Within HSE, a neutral Zn-on-Ga antisite (Zn_Ga) (site 3 of 3) in Ba2ZnGa4Ge3 in P-4m2 (30 atoms per supercell) is found to have a mean density of states in a window of roughly ±0.4 eV centred on EF of 0.251 states/eV per atom. Vanadium on the Sn site in IrSn in P-3m1 (site fraction 1/18) was studied in optB86b-vdW, where its mean density of states in a window of roughly ±0.4 eV centred on EF equals 0.423 states/eV per atom. Co5Pt2Pd in Pmm2 was studied in r²SCAN, where its mean density of states in a window of roughly ±0.4 eV centred on EF equals 0.832 states/eV per atom, its spin polarisation of the electronic states near the Fermi level equals -63.84 % and its maximum site-projected spin moment equals 2.127 μB. Within r²SCAN+SOC, cubic inverse perovskite Ba3SnN is found to have a mean density of states in a window of roughly ±0.4 eV centred on EF of 1.120 states/eV per atom. Bi on the Pd site (Bi_Pd) in palladium diselenide in Pa-3 (site fraction 1/8) was studied in r²SCAN+SOC, where its mean density of states in a window of roughly ±0.4 eV centred on EF equals 0.520 states/eV per atom. Within HSE, a neutral C interstitial in Sc2CoAl8 in P4/mmm (33-atom cell) is found to have a mean density of states in a window of roughly ±0.4 eV centred on EF of 0.241 states/eV per atom. Zn on the Fe site (Zn_Fe) in FeCo2PtNi4 in Pmmm (site fraction 1/4) was studied in GGA-PBEsol, where its mean density of states in a window of roughly ±0.4 eV centred on EF equals 1.139 states/eV per atom, its spin polarisation of the electronic states near the Fermi level equals -55.67 %, its net spin magnetisation per cell equals 33.03 μB and its maximum site-projected spin moment equals 2.701 μB. Ti6V2CN3 in Cm was studied in GGA-PBEsol, where its mean density of states in a window of roughly ±0.4 eV centred on EF equals 0.630 states/eV per atom, its GH equals 100.4 GPa, its Hill Young's modulus EH equals 256.8 GPa and its VRH Poisson's ratio equals 0.279.